## Al3W2V (space group P4/mmm)
LDA results
remark: doubtful
density of states N(E) averaged over approximately EF ± 0.2 eV: 0.927 states/eV per atom

## Na2LaO6I (space group R-3), -1% (11-20) biaxial strain
PBEsol results
lowest optical phonon frequency at Γ (imaginary shown as negative): 105.0 1/cm
average high-frequency dielectric constant: 3.731
polarization-averaged long-wavelength refractive index: 1.932